Ca₃Cu₂Zn₂Si₄ (space group No. 71)
functional: r2SCAN
incompressibility: 74 GPa

CdCN₂ (space group No. 166)
functional: r2SCAN
splitting of the top two valence bands: 0.00 eV

ZnS polytype 54R
functional: r2SCAN
hole effective mass in the ab plane: 1.1 m₀
hole mass parallel to the c-axis: 3.0 m₀
experiment: ZnS (wurtzite, P63mc): hole mass = 1.4 m_e (along c, top valence band (Γ9), approximate); ZnS (α, P63mc): hole mass = 0.5 m_e (in the basal plane)

C₈H₁₁ClCoN₃O₅P (space group No. 12)
functional: r²SCAN+rVV10
net spin moment: 0.10 Bohr magnetons per atom

CrRh₂Pt₈ (space group No. 12)
functional: r2SCAN
elastic constant C11: 378 GPa
elastic constant C12: 204 GPa
elastic constant C13: 149 GPa
elastic constant C22: 348 GPa
elastic constant C23: 204 GPa
elastic constant C33: 370 GPa

Hf₂Ag₃In₂ (space group No. 12)
functional: r2SCAN
V/N: 19.7 A^3/atom

Ba₃Rh₇Si₂ (space group No. 166)
functional: r2SCAN
elastic constant C11: 150 GPa
elastic constant C12: 48.3 GPa
elastic constant C13: 77.3 GPa
elastic constant C33: 179 GPa
elastic constant C44: 31.0 GPa
elastic constant C14: 8.9 GPa

BiHgO2Cl (space group P21/m)
functional: HSE06
calculated energy band gap: 3.12 eV

Y₆Mg₅Ga (space group No. 65)
functional: r2SCAN
shear modulus G: 29.4 GPa
modulus of elasticity in tension: 73.0 GPa
Poisson's ratio σ: 0.24
density: 3.76 g cm⁻³
K: 47.4 GPa
universal anisotropic index: 2.1

Pb(XeF₂)₃(PF₆)₂ (space group No. 12)
functional: r²SCAN+rVV10
mean Pb Bader volume: 18.7 Å^3
mean P Bader volume: 2.2 Å^3
mean Xe Bader volume: 32.2 Å^3
mean F Bader volume: 14.3 Å^3

LuNiF₆ (space group No. 12)
functional: HSE06
calculated lowest direct bandgap: 3.00 eV

In7Cr9S24 (space group Cm)
functional: r2SCAN
first-order pressure coefficient of the electronic gap: -8.3 meV/GPa
calculated V(dE_g/dV): 0.57 eV
calculated direct-gap volume deformation potential aV: 0.45 eV
slope of ln(magnetic moment) vs. ln(volume): 0.34
K: 68.4 GPa